Computed values

the gas-phase reaction CoCp2 + HF → CoCpF + CpH by transition-state theory on ωB97M(2)//PBE0-D3(BJ) (remark: not checked against measurements; the saddle lies below the separated products; far from the other functionals; a ground state's spin is unsure; the products need a change of spin; the barrier from the reactants' complex may be much higher) → log10(k′/s⁻¹), with k′ the pseudo-first-order rate constant at 100 Pa co-reactant and 200 °C -12.6, log10(k′/s⁻¹), with k′ the pseudo-first-order rate constant at 100 Pa co-reactant and 300 °C -9.8, log10(k′/s⁻¹), with k′ the pseudo-first-order rate constant at 100 Pa co-reactant and 400 °C -7.8
gas-phase reaction Ir(MeCp)(cod) + NH3 → Ir(NH2)(cod) + MeCpH, cod: 1,5-cyclooctadiene by transition-state theory on r2SCAN-D4//ωB97M-V (remark: not checked against measurements; the saddle lies below the separated products; a species has a lower, rearranged form; the barrier from the reactants' complex may be much higher) → log10(k′/s⁻¹), with k′ the pseudo-first-order rate constant at 100 Pa co-reactant and 200 °C -13.7, log10(k′/s⁻¹), with k′ the pseudo-first-order rate constant at 100 Pa co-reactant and 300 °C -9.7, log10(k′/s⁻¹), with k′ the pseudo-first-order rate constant at 100 Pa co-reactant and 400 °C -6.8
gas-phase reaction Ir(iPr-amd)(cod) + NH3 → Ir(NH2)(cod) + HiPr-amd, cod: 1,5-cyclooctadiene, iPr-amd: N,N'-diisopropylacetamidinato by transition-state theory on r2SCAN-D4//PBE0-D3(BJ) (remark: not checked against measurements; the saddle lies below the separated products; a species has a lower, rearranged form; the barrier from the reactants' complex may be much higher) → log10(k′/s⁻¹), with k′ the pseudo-first-order rate constant at 100 Pa co-reactant and 200 °C -6.1, log10(k′/s⁻¹), with k′ the pseudo-first-order rate constant at 100 Pa co-reactant and 300 °C -3.2, log10(k′/s⁻¹), with k′ the pseudo-first-order rate constant at 100 Pa co-reactant and 400 °C -1.2
gas-phase reaction Cr(acac)3 + NH3 → Cr(NH2)(acac)2 + Hacac, acac: acetylacetonato by transition-state theory on r2SCAN-D4//PBE0-D3(BJ) (remark: not checked against measurements; the saddle lies below the separated products; the barrier from the reactants' complex may be much higher) → log10(k′/s⁻¹), with k′ the pseudo-first-order rate constant at 100 Pa co-reactant and 200 °C -11.9, log10(k′/s⁻¹), with k′ the pseudo-first-order rate constant at 100 Pa co-reactant and 300 °C -9.3, log10(k′/s⁻¹), with k′ the pseudo-first-order rate constant at 100 Pa co-reactant and 400 °C -7.4
gas-phase reaction MoCl5 + H2O → MoCl4(OH) + HCl by transition-state theory on r2SCAN-D4//PBE0-D3(BJ) (remark: not checked against measurements; the barrier from the reactants' complex may be much higher) → log10(k′/s⁻¹), with k′ the pseudo-first-order rate constant at 100 Pa co-reactant and 200 °C 1.8, log10(k′/s⁻¹), with k′ the pseudo-first-order rate constant at 100 Pa co-reactant and 300 °C 2.0, log10(k′/s⁻¹), with k′ the pseudo-first-order rate constant at 100 Pa co-reactant and 400 °C 2.1
gas-phase reaction TaCl5 + H2S → TaCl4(SH) + HCl by transition-state theory on ωB97M(2)//PBE0-D3(BJ) (remark: not checked against measurements; the barrier from the reactants' complex may be much higher) → log10(k′/s⁻¹), with k′ the pseudo-first-order rate constant at 100 Pa co-reactant and 200 °C -0.6, log10(k′/s⁻¹), with k′ the pseudo-first-order rate constant at 100 Pa co-reactant and 300 °C 0.0, log10(k′/s⁻¹), with k′ the pseudo-first-order rate constant at 100 Pa co-reactant and 400 °C 0.5
gas-phase reaction Si2Cl6 + H2O → Si(SiCl3)Cl2(OH) + HCl by transition-state theory on CCSD(T)//PBE0-D3(BJ) (remark: not checked against measurements; the barrier from the reactants' complex may be much higher) → log10(k′/s⁻¹), with k′ the pseudo-first-order rate constant at 100 Pa co-reactant and 200 °C -5.7, log10(k′/s⁻¹), with k′ the pseudo-first-order rate constant at 100 Pa co-reactant and 300 °C -4.2, log10(k′/s⁻¹), with k′ the pseudo-first-order rate constant at 100 Pa co-reactant and 400 °C -3.1
the gas-phase reaction SiH2(NEt2)2 + H2O → SiH2(NEt2)(OH) + HNEt2 by transition-state theory on CCSD(T)//PBE0-D3(BJ) (remark: not checked against measurements; the barrier from the reactants' complex may be much higher) → log10(k′/s⁻¹), with k′ the pseudo-first-order rate constant at 100 Pa co-reactant and 200 °C -6.1, log10(k′/s⁻¹), with k′ the pseudo-first-order rate constant at 100 Pa co-reactant and 300 °C -4.8, log10(k′/s⁻¹), with k′ the pseudo-first-order rate constant at 100 Pa co-reactant and 400 °C -3.8
gas-phase reaction Mo(NtBu)2(StBu)2 + H2 → Mo(NtBu)2H(StBu) + tBuSH by transition-state theory on ωB97M(2)//PBE0-D3(BJ) (remark: not checked against measurements) → log10(k′/s⁻¹), with k′ the pseudo-first-order rate constant at 100 Pa co-reactant and 200 °C -10.8, log10(k′/s⁻¹), with k′ the pseudo-first-order rate constant at 100 Pa co-reactant and 300 °C -8.2, log10(k′/s⁻¹), with k′ the pseudo-first-order rate constant at 100 Pa co-reactant and 400 °C -6.4
gas-phase reaction In(NMe2)3 + NH3 → In(NH2)(NMe2)2 + HNMe2 by transition-state theory on ωB97M-V//PBE0-D3(BJ) (remark: not checked against measurements; the saddle lies below the separated products; the reactants first form a complex; the barrier from the reactants' complex may be much higher) → log10(k′/s⁻¹), with k′ the pseudo-first-order rate constant at 100 Pa co-reactant and 200 °C 4.2, log10(k′/s⁻¹), with k′ the pseudo-first-order rate constant at 100 Pa co-reactant and 300 °C 3.9, log10(k′/s⁻¹), with k′ the pseudo-first-order rate constant at 100 Pa co-reactant and 400 °C 3.7
gas-phase reaction MoCpMe(CO)3 + NH3 → MoCp(NH2)(CO)3 + CH4 by transition-state theory on PBE0-D3(BJ) (remark: not checked against measurements; the barrier from the reactants' complex may be much higher) → log10(k′/s⁻¹), with k′ the pseudo-first-order rate constant at 100 Pa co-reactant and 200 °C -21.5, log10(k′/s⁻¹), with k′ the pseudo-first-order rate constant at 100 Pa co-reactant and 300 °C -17.2, log10(k′/s⁻¹), with k′ the pseudo-first-order rate constant at 100 Pa co-reactant and 400 °C -14.2
gas-phase reaction Rh(thd)3 + NH3 → Rh(NH2)(thd)2 + Hthd, thd: 2,2,6,6-tetramethyl-3,5-heptanedionato by transition-state theory on PBE0-D3(BJ) (remark: not checked against measurements; the saddle lies below the separated products; a lower saddle may have been missed; the barrier from the reactants' complex may be much higher) → log10(k′/s⁻¹), with k′ the pseudo-first-order rate constant at 100 Pa co-reactant and 200 °C -10.5, log10(k′/s⁻¹), with k′ the pseudo-first-order rate constant at 100 Pa co-reactant and 300 °C -8.2, log10(k′/s⁻¹), with k′ the pseudo-first-order rate constant at 100 Pa co-reactant and 400 °C -6.6
gas-phase reaction As(OMe)3 + H2O → As(OH)(OMe)2 + MeOH by transition-state theory on ωB97M-V//PBE0-D3(BJ) (remark: not checked against measurements; the barrier from the reactants' complex may be much higher) → log10(k′/s⁻¹), with k′ the pseudo-first-order rate constant at 100 Pa co-reactant and 200 °C -9.2, log10(k′/s⁻¹), with k′ the pseudo-first-order rate constant at 100 Pa co-reactant and 300 °C -7.2, log10(k′/s⁻¹), with k′ the pseudo-first-order rate constant at 100 Pa co-reactant and 400 °C -5.8
the gas-phase reaction Si(nPr)(OMe)3 + H2O → Si(nPr)(OH)(OMe)2 + MeOH by transition-state theory on PBE0-D3(BJ) (remark: not checked against measurements; the barrier from the reactants' complex may be much higher) → log10(k′/s⁻¹), with k′ the pseudo-first-order rate constant at 100 Pa co-reactant and 200 °C -9.3, log10(k′/s⁻¹), with k′ the pseudo-first-order rate constant at 100 Pa co-reactant and 300 °C -7.4, log10(k′/s⁻¹), with k′ the pseudo-first-order rate constant at 100 Pa co-reactant and 400 °C -6.0
the gas-phase reaction PdCp2 + H2O → PdCp(OH) + CpH by transition-state theory on ωB97M-V//PBE0-D3(BJ) (remark: not checked against measurements; the saddle lies below the separated products; a ground state's spin is unsure; the barrier from the reactants' complex may be much higher) → log10(k′/s⁻¹), with k′ the pseudo-first-order rate constant at 100 Pa co-reactant and 200 °C -10.6, log10(k′/s⁻¹), with k′ the pseudo-first-order rate constant at 100 Pa co-reactant and 300 °C -8.2, log10(k′/s⁻¹), with k′ the pseudo-first-order rate constant at 100 Pa co-reactant and 400 °C -6.5
gas-phase reaction Ge(OEt)4 + NH3 → Ge(NH2)(OEt)3 + EtOH by transition-state theory on CCSD(T)//PBE0-D3(BJ) (remark: not checked against measurements; the barrier from the reactants' complex may be much higher) → log10(k′/s⁻¹), with k′ the pseudo-first-order rate constant at 100 Pa co-reactant and 200 °C -7.0, log10(k′/s⁻¹), with k′ the pseudo-first-order rate constant at 100 Pa co-reactant and 300 °C -5.4, log10(k′/s⁻¹), with k′ the pseudo-first-order rate constant at 100 Pa co-reactant and 400 °C -4.2
gas-phase reaction InCp3 + H2O → InCp2(OH) + CpH by transition-state theory on ωB97M-V//PBE0-D3(BJ) (remark: not checked against measurements; the saddle lies below the separated products; the barrier from the reactants' complex may be much higher) → log10(k′/s⁻¹), with k′ the pseudo-first-order rate constant at 100 Pa co-reactant and 200 °C -1.2, log10(k′/s⁻¹), with k′ the pseudo-first-order rate constant at 100 Pa co-reactant and 300 °C -0.8, log10(k′/s⁻¹), with k′ the pseudo-first-order rate constant at 100 Pa co-reactant and 400 °C -0.5
gas-phase reaction MgEt2 + H2O → MgEt(OH) + C2H6 by transition-state theory on r2SCAN-D4//PBE0-D3(BJ) (remark: not checked against measurements; the reactants first form a complex; the barrier from the reactants' complex may be much higher) → log10(k′/s⁻¹), with k′ the pseudo-first-order rate constant at 100 Pa co-reactant and 400 °C 6.9
the gas-phase reaction Co(EtCp)2 + NH3 → Co(EtCp)(NH2) + EtCpH by transition-state theory on ωB97M(2)//PBE0-D3(BJ) (remark: not checked against measurements; the saddle lies below the separated products; far from the other functionals; a ground state's spin is unsure; the products need a change of spin; the barrier from the reactants' complex may be much higher) → log10(k′/s⁻¹), with k′ the pseudo-first-order rate constant at 100 Pa co-reactant and 200 °C -18.3, log10(k′/s⁻¹), with k′ the pseudo-first-order rate constant at 100 Pa co-reactant and 300 °C -13.7, log10(k′/s⁻¹), with k′ the pseudo-first-order rate constant at 100 Pa co-reactant and 400 °C -11.3
gas-phase reaction Al(iBu)3 + H2O → Al(iBu)2(OH) + isobutane by transition-state theory on PBE0-D3(BJ) (remark: not checked against measurements; the reactants first form a complex; the barrier from the reactants' complex may be much higher) → log10(k′/s⁻¹), with k′ the pseudo-first-order rate constant at 100 Pa co-reactant and 200 °C 4.5, log10(k′/s⁻¹), with k′ the pseudo-first-order rate constant at 100 Pa co-reactant and 300 °C 4.2, log10(k′/s⁻¹), with k′ the pseudo-first-order rate constant at 100 Pa co-reactant and 400 °C 4.0
gas-phase reaction TiCp(NMe2)3 + H2 → TiH(NMe2)3 + CpH by transition-state theory on PBE0-D3(BJ) (remark: not checked against measurements) → log10(k′/s⁻¹), with k′ the pseudo-first-order rate constant at 100 Pa co-reactant and 200 °C -15.4, log10(k′/s⁻¹), with k′ the pseudo-first-order rate constant at 100 Pa co-reactant and 300 °C -12.0, log10(k′/s⁻¹), with k′ the pseudo-first-order rate constant at 100 Pa co-reactant and 400 °C -9.6
gas-phase reaction SnF4 + H2S → SnF3(SH) + HF by transition-state theory on r2SCAN-D4//PBE0-D3(BJ) (remark: not checked against measurements; the barrier from the reactants' complex may be much higher) → log10(k′/s⁻¹), with k′ the pseudo-first-order rate constant at 100 Pa co-reactant and 200 °C 4.0, log10(k′/s⁻¹), with k′ the pseudo-first-order rate constant at 100 Pa co-reactant and 300 °C 3.8, log10(k′/s⁻¹), with k′ the pseudo-first-order rate constant at 100 Pa co-reactant and 400 °C 3.7
gas-phase reaction ZrCp2Me2 + H2O → ZrCp2Me(OH) + CH4 by transition-state theory on ωB97M(2)//PBE0-D3(BJ) (remark: not checked against measurements; the barrier from the reactants' complex may be much higher) → log10(k′/s⁻¹), with k′ the pseudo-first-order rate constant at 100 Pa co-reactant and 200 °C -1.4, log10(k′/s⁻¹), with k′ the pseudo-first-order rate constant at 100 Pa co-reactant and 300 °C -0.9, log10(k′/s⁻¹), with k′ the pseudo-first-order rate constant at 100 Pa co-reactant and 400 °C -0.5
gas-phase reaction WCl5 + H2 → WHCl4 + HCl by transition-state theory on CCSD(T)//PBE0-D3(BJ) (remark: not checked against measurements; spin-orbit coupling is treated only roughly) → log10(k′/s⁻¹), with k′ the pseudo-first-order rate constant at 100 Pa co-reactant and 200 °C -8.2, log10(k′/s⁻¹), with k′ the pseudo-first-order rate constant at 100 Pa co-reactant and 300 °C -6.1, log10(k′/s⁻¹), with k′ the pseudo-first-order rate constant at 100 Pa co-reactant and 400 °C -4.6
the gas-phase reaction WO2I2 + NH3 → WO2I(NH2) + HI by transition-state theory on ωB97M-V//PBE0-D3(BJ) (remark: not checked against measurements; the barrier from the reactants' complex may be much higher) → log10(k′/s⁻¹), with k′ the pseudo-first-order rate constant at 100 Pa co-reactant and 200 °C -5.5, log10(k′/s⁻¹), with k′ the pseudo-first-order rate constant at 100 Pa co-reactant and 300 °C -4.1, log10(k′/s⁻¹), with k′ the pseudo-first-order rate constant at 100 Pa co-reactant and 400 °C -3.1
gas-phase reaction SiH2Br2 + HF → SiHFBr2 + H2 by transition-state theory on r2SCAN-D4//PBE0-D3(BJ) (remark: not checked against measurements; the barrier from the reactants' complex may be much higher) → log10(k′/s⁻¹), with k′ the pseudo-first-order rate constant at 100 Pa co-reactant and 200 °C -8.7, log10(k′/s⁻¹), with k′ the pseudo-first-order rate constant at 100 Pa co-reactant and 300 °C -6.6, log10(k′/s⁻¹), with k′ the pseudo-first-order rate constant at 100 Pa co-reactant and 400 °C -5.1
gas-phase reaction TiCp(NMe2)3 + HF → TiF(NMe2)3 + CpH by transition-state theory on CCSD(T)//PBE0-D3(BJ) (remark: not checked against measurements; the barrier from the reactants' complex may be much higher) → log10(k′/s⁻¹), with k′ the pseudo-first-order rate constant at 100 Pa co-reactant and 200 °C -4.0, log10(k′/s⁻¹), with k′ the pseudo-first-order rate constant at 100 Pa co-reactant and 300 °C -2.9, log10(k′/s⁻¹), with k′ the pseudo-first-order rate constant at 100 Pa co-reactant and 400 °C -2.1
the gas-phase reaction Fe(acac)3 + NH3 → Fe(NH2)(acac)2 + Hacac, acac: acetylacetonato by transition-state theory on ωB97M-V//PBE0-D3(BJ) (remark: not checked against measurements; the saddle lies below the separated products; a ground state's spin is unsure; a lower saddle may have been missed; the barrier from the reactants' complex may be much higher) → log10(k′/s⁻¹), with k′ the pseudo-first-order rate constant at 100 Pa co-reactant and 200 °C -7.0, log10(k′/s⁻¹), with k′ the pseudo-first-order rate constant at 100 Pa co-reactant and 300 °C -5.4, log10(k′/s⁻¹), with k′ the pseudo-first-order rate constant at 100 Pa co-reactant and 400 °C -4.2
gas-phase reaction NiCl2 + H2 → NiHCl + HCl by transition-state theory on ωB97M-V (remark: not checked against measurements; the saddle lies below the separated products; the program warned about an electronic state; oxidative addition wasn't searched) → log10(k′/s⁻¹), with k′ the pseudo-first-order rate constant at 100 Pa co-reactant and 200 °C -6.9, log10(k′/s⁻¹), with k′ the pseudo-first-order rate constant at 100 Pa co-reactant and 300 °C -4.7, log10(k′/s⁻¹), with k′ the pseudo-first-order rate constant at 100 Pa co-reactant and 400 °C -3.2
the gas-phase reaction As(OEt)3 + NH3 → As(NH2)(OEt)2 + EtOH by transition-state theory on CCSD(T)//PBE0-D3(BJ) (remark: not checked against measurements; the barrier from the reactants' complex may be much higher) → log10(k′/s⁻¹), with k′ the pseudo-first-order rate constant at 100 Pa co-reactant and 200 °C -9.1, log10(k′/s⁻¹), with k′ the pseudo-first-order rate constant at 100 Pa co-reactant and 300 °C -7.2, log10(k′/s⁻¹), with k′ the pseudo-first-order rate constant at 100 Pa co-reactant and 400 °C -5.8
gas-phase reaction NiCl2 + SiH4 → NiHCl + SiH3Cl by transition-state theory on PBE0-D3(BJ) (remark: not checked against measurements; the saddle lies below the separated products; oxidative addition wasn't searched) → log10(k′/s⁻¹), with k′ the pseudo-first-order rate constant at 100 Pa co-reactant and 200 °C -0.7, log10(k′/s⁻¹), with k′ the pseudo-first-order rate constant at 100 Pa co-reactant and 300 °C 0.2, log10(k′/s⁻¹), with k′ the pseudo-first-order rate constant at 100 Pa co-reactant and 400 °C 0.9
gas-phase reaction WCl4 + H2 → WHCl3 + HCl by transition-state theory on r2SCAN-D4//PBE0-D3(BJ) (remark: not checked against measurements; oxidative addition wasn't searched) → log10(k′/s⁻¹), with k′ the pseudo-first-order rate constant at 100 Pa co-reactant and 200 °C -7.6, log10(k′/s⁻¹), with k′ the pseudo-first-order rate constant at 100 Pa co-reactant and 300 °C -5.3, log10(k′/s⁻¹), with k′ the pseudo-first-order rate constant at 100 Pa co-reactant and 400 °C -3.8